Simulation summary

tetragonal TiFeRhPt (I-4m2); DFT (r2SCAN); mean Bader charge (Ti): 1.55 e; mean Bader charge (Fe): 0.47 e; mean Bader charge (Rh): -0.75 e; mean Bader charge (Pt): -1.27 e
Ti4Cr9 (R-3m); DFT (r2SCAN); mean Bader charge (Ti): 1.19 e; mean Bader charge (Cr): -0.53 e
tetragonal AgSbSeS (P4/mmm); DFT (r2SCAN); mean Bader charge (Ag): 0.42 e; mean Bader charge (Sb): 1.04 e; mean Bader charge (Se): -0.63 e; mean Bader charge (S): -0.83 e
orthorhombic Ti4N3 (Cmmm); DFT (r2SCAN); mean Bader charge (Ti): 1.42 e; mean Bader charge (N): -1.90 e
rhombohedral CaUAs2 (R-3m); r²SCAN+rVV10; mean Bader charge (Ca): 1.44 e; mean Bader charge (U): 1.74 e; mean Bader charge (As): -1.59 e
hexagonal La15FeGe9 (P63mc); DFT (r2SCAN); mean Bader charge (La): 1.21 e; mean Bader charge (Fe): -1.16 e; mean Bader charge (Ge): -1.87 e
orthorhombic La8In2Sn (Immm); DFT (r2SCAN); mean Bader charge (La): 0.70 e; mean Bader charge (In): -1.85 e; mean Bader charge (Sn): -1.89 e
K3LiPb2Sn2 (Cmcm); DFT (r2SCAN); mean Bader charge (K): 0.76 e; mean Bader charge (Li): 0.86 e; mean Bader charge (Pb): -0.72 e; mean Bader charge (Sn): -0.85 e